Simulation summary

Calculations on a Ga atom (bonded to 5 O; 2.82 Å from the defect) at interstitial H (charge -1; as a hydroxyl; nearest metals Ga at 2.5 Å, In at 2.6 Å, In at 2.7 Å, Ga at 2.8 Å and In at 3.5 Å) in amorphous In-Ga-O with In:Ga = 2:1 with LAK on r²SCAN geometries (remark: such values missed their lab check; a learned potential made the glass; it may ionize in a larger cell; metals trap two of the electrons, and in HSE06 such forms are almost never as stable as charge +1; the sign means little, as η is near 1) yield a C_Q(⁷¹Ga) of 14.2 MHz.